Q: What does PBE0-D3(BJ)//ωB97X-D3(BJ) give for the gas-phase reaction of SnCl2 with (CH3)3CNH2 giving Sn((CH3)3CNH)Cl and HCl?
A: The enthalpy of reaction at 298 K is 74.2 kJ/mol.

Q: What does r2SCAN+rVV10 on r2SCAN geometries give for an added Pd atom in a-SiN:H (H content 20 at.%) (q = 0, average of the lowest-energy sites of the cells) (remark: not checked against measurements; the glass is a bond-switching model; the guest binds to a flaw of the glass in some cells)?
A: The solution energy relative to bulk Pd is 1.03 eV and the dissolution energy with respect to a free Pd atom is -3.41 eV.

Q: What does ωB97X-D3(BJ) give for the gas-phase insertion pathway from SiH(CH3)3 + GeH2 to CH3GeH2SiH(CH3)CH3?
A: The entropy change from separated reactants to the transition state on the singlet potential energy surface at 298 K and 1 bar is -159.2 J/(mol K) and the zero-point vibrational energy contribution to the enthalpy of activation from separated reactants along the singlet path is 11.7 kJ/mol.

Q: What does rev-vdW-DF2//r2SCAN+rVV10 give for the etch step (*O)3Si(NH2) + HF(g) + H2O(g) → (*O)2SiF(NH2) + *OH + H2O(g) (HF breaking the Si-O back bond, with H2O as the proton's relay) on α-cristobalite SiO2 cut along the (101) plane and hydroxylated to 4.9 Q³ Si–OH groups per nm² (1.63 nm² surface cell) (remark: r2SCAN+rVV10 missed its lab check on barriers; a proton is already shared or passed in the adsorbed state; other bonds change too)?
A: The ΔE‡ relative to the adsorbed reactants is 1.40 eV.

Q: What does r2SCAN+rVV10//rev-vdW-DF2 give for MoBr4* + Si* → MoBr3* + SiBr* on the Si-terminated (10-11) surface of hexagonal MoSi2 (remark: this method puts whole depositions too far uphill; the surface itself rearranges)?
A: The reaction energy relative to isolated adsorbed species, without coadsorbate interactions is -0.20 eV.

Task: estimate the TASK on r2SCAN geometries result for scandium-doped InAs (F-43m) with a dopant concentration of 2.8×10²⁰ atoms/cm³ (1.56% of the indium replaced) (periodically arranged neutral impurities, cell dimensions from r2SCAN+rVV10 for the undoped crystal, no spin-orbit interaction) (remark: not checked against measurements).
Answer: ΔEV on doping (host-core aligned) -0.033 eV, remaining spectral weight at the top of the valence band 97 %, Sc contribution to the valence band maximum 1.1 %, energy shift of the bottom of the conduction band on doping, with the cores of the host atoms lined up 0.052 eV, unfolded spectral weight of the conduction band minimum 97 % and Sc character at the bottom of the conduction band 0.2 %

Q: What does HSE06 give for N on O's site in amorphous Ga-Zn oxide (Ga:Zn = 1:1) (mean over sites) (remark: a learned potential made the glass; not checked against measurements, and a related check on crystals missed; a single hole may be bound too weakly)?
A: The effective electron–electron correlation energy U is 0.35 eV.

Task: estimate the HSE06 on r2SCAN+rVV10 geometries result for a perovskite cell of 8 CaTiO3 units with co-substitution of 4 Ca by Na and 4 Ti by Nb (single SQS, relaxed to zero stress) (remark: not checked against measurements; the perovskite cell's tilts and polarity may come from its cation order).
Answer: energy with respect to 0.5 CaTiO3 + 0.5 NaNbO3 in their perovskite phases 51.6 meV per formula unit